Formula, Symmetry, System, Method, Remark, Result
wurtzite GaN with Dy on 8.33% of the cation sites, -, "stress-free, one quasi-random Ga44Dy4N48 cell", r2SCAN, not checked against measurements, static relative permittivity εr normal to c at constant strain 10.15; static k value along c at fixed strain 11.57
gaseous ReOF5, -, name: pentafluorooxorhenium, r²SCAN-D4//ωB97X-D3(BJ), not checked against measurements, IE_v 13.79 eV; adiabatic IP 12.94 eV; vertical electron affinity 3.61 eV; adiabatic EA 4.04 eV; vertical detachment energy of the anion 4.38 eV
a-InGaZnO₄, -, "In atom (with a share of the trapped electrons; neighbours O at 2.11, 2.13, 2.27 and 2.56 Å; nearest metal In at 2.94 Å; 3.6 Å from the defect) at interstitial H (charge -1; as a hydroxyl; nearest metals Zn at 2.2 Å, Ga at 2.2 Å, Ga at 2.6 Å, Zn at 2.8 Å and In at 3.1 Å)", LAK on r²SCAN geometries, "such values missed their lab check, which had only other elements; a learned potential made the glass; metals trap two of the electrons, and in HSE06 such forms are almost never as stable as charge +1; includes a lasting rearrangement of the glass", ¹¹⁵In quadrupolar coupling constant C_Q 325 MHz; ηQ 0.45
amorphous Ga-Zn oxide (Ga:Zn = 1:2), -, "Zn atom (bonded to 4 O; 3.14 Å from the defect) at an O vacancy (charge 0; the missing O was bonded to 1 Ga and 3 Zn; nearest metals Zn at 1.5 Å, Ga at 1.7 Å, Zn at 2.0 Å, Zn at 3.1 Å and Zn at 3.2 Å)", r2SCAN, such values missed their lab check; a learned potential made the glass, ⁶⁷Zn quadrupole coupling constant (C_Q) -27.1 MHz; ηQ 0.50
the gas-phase ion-pair formation e⁻ + W(vinyl)Cl5 → W(vinyl)Cl4⁺ + Cl⁻ + e⁻, -, -, ωB97M-V//ωB97X-D3(BJ), not checked against measurements, reaction threshold energy from thermochemistry at 0 K 6.44 eV
OH-covered Si-terminated C49-TiSi₂(021) surface (cell axes a < c < b), -, 1.36 nm² cell, optB88-vdW//rev-vdW-DF2, not checked against measurements; the surface itself rearranges, "adlayer formation energy per adsorbate at 9.6/nm², with gaseous H₂O and H₂ as reference states -1.21 eV; adlayer formation energy per adsorbate at 11.1/nm², with gaseous H₂O and H₂ as reference states -1.20 eV; adlayer formation energy per adsorbate at 17.7/nm², with gaseous H₂O and H₂ as reference states -1.16 eV"
Sc2Au2Sn, P4/mbm, r2SCAN structure, r²SCAN + spin-orbit coupling + Boltzmann transport with a constant relaxation time, the same calculation in r2SCAN missed its lab check on Hall coefficients for a constant mean free path; so anisotropic that a polycrystal's value can lie far from the mean, ordinary low-field Hall coefficient RH for B ∥ a at 295 K (negative for electrons) -1.38 ×10⁻¹⁰ m³/C; weak-field ordinary Hall constant at 295 K for a c-axis field (positive if hole-like) 5.78 ×10⁻¹⁰ m³/C; orientationally averaged weak-field ordinary Hall coefficient at 295 K 1.00 ×10⁻¹⁰ m³/C
dissociative ionization of gaseous SbHBr₂ into SbHBr + Br⁺ + 2 e⁻ by electron impact, -, -, PBE0-D3(BJ)//ωB97X-D3(BJ), not checked against measurements, reaction threshold energy from thermochemistry at 0 K 14.50 eV
subsurface C_i in NiSi₂(111) (Si termination), -, "2.0 C atoms/nm², most stable site up to 2.58 Å deep", rev-vdW-DF2, -, Δr_max (host atoms) 1.16 Å; lattice distortion energy of the host 1.40 eV
GaN, -, "V_Ga–Hᵢ pair, charge 0, spin 1, about Cs symmetry, nucleus: Ga with 4 N at 1.88 to 1.99 Å, 3.29 Å from the atom with the most spin, mean of 2 alike", PBEsol on HSE06 geometries, the isotropic part lacks core polarization, "⁶⁹Ga isotropic hyperfine coupling -17.5 MHz; b(⁶⁹Ga) (axial hf term, A∥ = a + 2b) -0.70 MHz"
gas-phase reaction Al(CH3CH(CH2)CH3)2(CH2CHCH2) → Al(CH3CH(CH2)CH3)2 + CH2CHCH2, -, -, a collision-limit estimate on PBE0-D3(BJ) with Lindemann falloff, not checked against measurements, log10 of the upper-bound first-order rate constant (s⁻¹) at 300 °C under 100 Pa of N₂ -5.5
AlN, -, "As_Al center, charge -2, As relaxed off the site, no free-carrier scattering, 1e20 defects/cm³, 300 K, relaxation-time approximation", PBEsol (partly with r²SCAN force constants) + T-matrix and Boltzmann transport, "the same calculation in r2SCAN missed its lab check on dopants that give free carriers; the defect's scattering is probably a little low; from a small supercell, whose images affect the defect strongly", 50% accumulation frequency of the lattice thermal conductivity 4.7 THz; MFP below which phonons contribute 50% of the lattice thermal conductivity 48 nm
β-Si₃N₄, P6₃/m, "Cd_Si center, net spin 1 μB at charge +1 and 2 μB at charge 0", HISS, the spin is unsure; this method missed its lab check, trap level Et − Ev (+/0) 0.46 eV; trap depth Ec − Et (+/0) 6.16 eV
isolated Cd⁰–Hf⁰ atom pair, -, "lowest electronic state found, relative to the separate atoms", scalar-relativistic ωB97M-V, not checked against measurements, interaction potential at an internuclear distance of 0.4 Å 7750.9 eV; interaction potential at an internuclear distance of 0.45 Å 5350.0 eV; interaction potential at an internuclear distance of 0.5 Å 3772.2 eV; interaction potential at an internuclear distance of 0.6 Å 2028.1 eV; interaction potential at an internuclear distance of 0.7 Å 1159.0 eV; interaction potential at an internuclear distance of 0.8 Å 677.9 eV
"hydroxylated monoclinic HfO2(-111), with 2.3 terminal OH and 2.3 bridging OH per nm²", -, "band of the O-H stretch of hydrogen-bonded OH bonded to two Hf (the lower in wavenumber of 2 such; one mode per cell) at the reacting site before the step (O)2HfCl2* + H2O → (O)2HfCl(OH)* + HCl (earlier: HfCl4 binds at O-H and loses Cl as HCl, then the grafted group loses Cl as HCl to another O-H), 1.3 nm² cell", r²SCAN+rVV10, not checked against measurements, infrared band strength per cell for out-of-plane polarisation 26 km/mol
Pt/a-SiO₂/Pt junction with (111)-oriented electrodes, -, mean line of the regular O atoms 3 to 5.5 Å from the metal in the amorphous SiO2 in a stack, PBEsol on r²SCAN geometries, "one small model of the interface; the stack has a lower, rebuilt form", std. dev. over atoms of the initial-state O 1s BE shift 0.15 eV
"pyrrole adsorbed on hydroxylated anatase TiO2(001), with 4.7 terminal OH per nm²", -, "coverage 0.78 per nm², intact", HSE06-D3//r²SCAN+rVV10, not checked against measurements; the real surface's reconstruction is left out, Ead (negative values indicate attraction to the surface) -0.76 eV
Pt-for-Mo substitution in a freestanding 2H-phase MoTe₂ monolayer, -, -, dielectric-dependent range-separated hybrid r²SCAN, a charge is only barely stable; such values missed their lab check, trap level Et − Ev (2+/+) 0.03 eV; trap depth Ec − Et (2+/+) 1.87 eV; (+2/+1) transition level referenced to vacuum -5.37 eV
RuO₄ on clean RuAl(110), -, "coverage 1.00 per nm², reacted: split into RuO2 (on Al and Ru) and 2 × O (on Al and Ru), 2 Ru-O bonds opened", vdW-DF2, the same calculation in r2SCAN+rVV10 missed its lab check; other products may be lower, adsorption energy of the reacted state relative to the gas-phase molecule (negative if exothermic) -5.92 eV
"O-covered Ir(111) (0.25 ML, fcc sites, 2×2)", -, "B atom (bonded to 3 H, and to 3 Ir of the surface) of intact adsorbed BH3, coverage 0.98 per nm²", RPBE ΔSCF on r²SCAN+rVV10 geometries, "its lab check passed, but had no case like this; at best metastable, as a reacted form is lower", "B 1s BE (vs. EF, one-point calibration to experiment) 189.42 eV"
bare Pt(111), -, "reaction HfCpCl3 → C5H4Cl3Hf* + H* (by C-H scission; HfCpCl3 = trichloro(cyclopentadienyl)hafnium), 1.07 nm² cell", rev-vdW-DF2//r²SCAN+rVV10, r2SCAN+rVV10 missed its lab check on barriers; its electronic state is in doubt, activation energy from the adsorbed state 0.70 eV; apparent barrier (transition state vs. separated reactants) -0.78 eV
gaseous GeF4, -, name: germanium tetrafluoride, ωB97X-D3(BJ), -, zero point energy (ZPE) 0.269 eV; lowest harmonic wavenumber ν̃_min 197 cm⁻¹; ω_max (harmonic) 799 cm⁻¹
quartz (SiO₂), P3₂21, As_O center, DD-RSH-CAM, the carriers may be the host's own; a charge may not be stable; this method missed its lab check, highest stable charge state 5 e
transition state of the gas-phase reaction Hf(N(CH3)2)3Cp + SiH(NH2)3 → HfH(N(CH3)2)2Cp + Si(NH2)3(N(CH3)2), -, "singlet path, step 1 of 2; second reactant: a molecular model of a hydride on nitride; surface modeled: silicon nitride", ωB97X-D3(BJ), -, modulus of the imaginary frequency ω‡ 56 cm⁻¹; r_Hf–Si (extra reactant–reactant bond) 3.38 Å; MBO of the extra Hf–Si bond between the two reactants 0.13; Hirshfeld charge of the first reactant fragment -0.01 e